Calculated properties

compound & space group & case & functional & remark & result \\
\hline
monoclinic HfO2 & P21/c & In on Hf's site next to interstitial Li, charge +1, spin 1/2, about C1 symmetry, nucleus: In with 7 O at 2.11 to 2.46 Å and 1 Li at 2.36 Å, part of the defect, 4.44 Å from the atom with the most spin & HSE06 & - & indium-115 quadrupole coupling constant eQV_zz/h 180 MHz; EFG asymmetry parameter η 0.63; ∫(ρ↑ − ρ↓) dV over the atom's Voronoi cell 0.003 electrons; s-orbital spin population in the atom's PAW sphere -0.005 electrons; d contribution to the site's PAW-sphere spin magnetisation 0.008 electrons \\
homogeneous gas-phase protolytic reaction between BCl$_{2}$CH$_{3}$ and HCl producing BCl$_{3}$ and CH$_{4}$ & - & - & PBE0-D3(BJ)//ωB97X-D3(BJ) & - & heat of reaction ΔH at 298 K -60.3 kJ/mol \\
amorphous Ga-Zn-O with Ga:Zn = 2:1 & - & O atom (of a hydroxyl; neighbours Ga at 1.94 Å (which has 3 O), Zn at 2.10 Å (4 O), Zn at 2.12 Å (4 O); H at 0.971 Å; 0.97 Å from the defect) at interstitial H (charge -1; as a hydroxyl; nearest metals Ga at 2.4 Å, Zn at 2.5 Å, Ga at 2.7 Å, Zn at 2.8 Å and Ga at 2.9 Å) & r2SCAN & not checked against measurements; a learned potential made the glass; metals trap two of the electrons; includes a lasting rearrangement of the glass; without the cell's charged background, about 0.2 eV higher per unit of positive charge; with the core hole its sign may differ & ΔE$_{B}$(O 1s, initial state) with respect to the pristine-film O average 0.78 eV; initial-state contribution to the O 1s binding energy shift, referenced to the same atom with no defect present 1.66 eV \\
chlorine substituting for oxygen in amorphous InGaZnO$_{4}$ with a low density of 5.53 g/cm³ & - & original local environment of the O site: 2 Zn at 2.07 and 2.17 Å, 2 In at 2.09 and 2.15 Å & HSE06 & a learned potential made the glass; not checked against measurements; one site in one model; one of its charges may have a lower form; includes a lasting rearrangement of the glass & charge-state transition level (-1/+1) under the CBM -0.46 eV \\
β-Ga$_{2}$O$_{3}$(010) fluorinated to 2.9 terminal F and 8.7 bridging F per nm² & - & etch step *GaF3 + *O + HF(g) + H2O(g) → *GaF3-F + *O-H + H2O(g) (HF splitting its H-F bond over GaF3 and O, with H2O as the proton's relay), computational cell spanning 1.37 nm² in the surface plane & rev-vdW-DF2//r²SCAN+rVV10 & not checked against measurements; a barrierless path may exist; a higher saddle may lie on the way; the saddle covers only a later part of the step; the surface is metastable, as it has a lower form & E$_{a}$ (from the adsorbed state) 0.81 eV; transition-state energy relative to the separated reactants -1.56 eV; maximum energy increase from any state to any later state along the reaction path, counting desorption 1.65 eV \\
hydroxylated (0001) surface of hexagonal La$_{2}$O$_{3}$ with 10.0 OH groups per square nanometer & - & band of the O-H stretch of hydrogen-bonded OH bonded to three La (one mode per cell) at the reacting site after the step O-H* + O-HfCl3* → (O)2HfCl2* + HCl (earlier: HfCl4 binds at O-H and loses Cl as HCl), cell covering 1.2 square nanometres & r²SCAN+rVV10 & such values missed their lab check in r2SCAN+rVV10; one of several forms of this termination; the product may have lower forms & harmonic wavenumber 3532 1/cm; harmonic frequency of the deuterated isotopologue (D replacing H) 2572 1/cm \\
cubic hafnium mononitride & No. 225 & Br bound to the N vacancy, Br with 6 Hf and 12 N neighbors, including N vacancy formation, chemical potentials from gaseous Br$_{2}$ for Br and the pure element for N & r²SCAN+rVV10 on rescaled r²SCAN geometries & not checked against measurements & solution energy E$_{sol}$ excluding zero-point energy 7.67 eV; E$_{sol}$ incl. r2SCAN ZPE 7.71 eV \\
Zn-substituted InSb (F-43m, 3.12% Zn occupancy on the In site, 4.5×10²⁰ cm⁻³) & - & periodically repeated neutral impurity, at the pure host's r2SCAN+rVV10 lattice constants, SOC not included & LAK on r²SCAN geometries & the same calculation in HSE06 missed its lab check & optical band gap widening 0.389 eV; hole effective mass from the plasma frequency 0.383 m_0; plasma energy E$_{p}$ without background dielectric screening 1.27 eV \\
monoclinic zirconium dioxide & No. 14 & ($\mathrm{Ge_{Zr}}$ + $\mathrm{N_{O}}$) complex, charge +4, at a 3-fold site of O, C1 symmetry, local vibrational mode: the 2nd highest of 2, mainly a stretch of O-N & r2SCAN & its lab check passed, but had no case like this & harmonic ¹⁴N → ¹⁵N isotope shift for the defect N atom -22.0 1/cm; ¹⁶O → ¹⁸O isotope shift of the harmonic frequency for an O atom 1.35 Å from the defect N atom -17.1 1/cm \\
zinc-blende GaP & F-43m & Sb on Ga's site, net spin 0 μB at charge +2 and 1 μB at charge +1 & DD-r²SCAN & - & charge-state transition level (+1/+2) referenced to the VBM 1.04 eV; charge-state transition level (+1/+2) under the CBM 1.32 eV \\
pseudomorphic Si0.5Ge0.5 on Si(001) & - & Si atom (bonded to 1 H at 1.65 Å, 3 Si at 2.32 to 2.34 Å and 1 Ge at 2.58 Å; bonded to the added H; 6.6 Å into the Si0.5Ge0.5 from the interface) at interstitial H (charge -1; 7.5 Å into the Si0.5Ge0.5 from the interface) in a stack & HSE06 & one small model of the interface & ground-state IAO charge of Si 0.09 e \\
hydroxylated bixbyite In2O3(111), with 3.4 bridging OH per nm² & - & Cl atom (in AlCl2; bonded to Al) of the adsorbed product of the step O-H* + AlCl3 → O-AlCl2* + HCl, coverage 0.56 per nm² & HSE06 ΔSCF on r²SCAN+rVV10 geometries & not checked against measurements; the product may have lower forms & Cl 2p3/2 XPS chemical shift referenced to the Cl atom bonded to Al in the free AlCl$_{3}$ molecule -3.22 eV \\